Simulation summary

Si5GeN8 (I-4) / DFT-LDA / formation energy: -1.2 eV/atom
AlNi5 (C2/m) / MACE-MPA-0 (machine-learned potential) / formation energy: -0.3 eV/atom